First-principles data

optB88-vdW gives a sheet of HfZrSnSe2S4 (remark: doubtful) an ionization energy of 6.3 eV.
rev-vdW-DF2 predicts that the (001) surface of β-Ga2O3 (C2/m) (5.6 Å film) has an ionization energy of 7.0 eV.